[DFT (r2SCAN)] Cd4SnS5 (No. 139): lattice constant a = 3.918 Å, unit cell dimension c = 27.46 Å, ρ_calc = 5.740 g/cc, average nearest-neighbor distance ⟨dNN⟩ = 2.707 Å, minimum nearest-neighbour distance = 2.689 Å
[DFT (r2SCAN)] SrCu4Sn (F-43m): lattice constant a = 7.364 Å
[DFT (r2SCAN)] LaPdP (No. 194), Ba at the La position, 1/8 substitution: lattice constant a = 4.280 Å, average nearest-neighbor distance at the 12-coordinate dopant site = 3.258 Å, relative change in volume per atom = 1.657 %
[DFT-PBEsol] Co7Pd2Ni5 (No. 156), Al at the Co position (site 6 of 7), 14.3% Al substitution: lattice constant a = 2.549 Å, unit cell dimension c = 28.13 Å, average nearest-neighbor distance at the 12-coordinate dopant site = 2.502 Å, relative change in volume per atom = 1.599 %